compound & case & functional & vacuum-aligned lowest empty level of the slab after reaction and purge of any gaseous product [eV] \\
\hline
(101)-oriented alpha-cristobalite SiO₂ with a silanol number of 4.9 OH/nm2 (all single silanols) & reaction O-H* + GeH4 → O-GeH3* + H2 (first ligand exchange), 1.63 nm² cell & HSE06-D3(BJ)//r2SCAN+rVV10 & -1.29 \\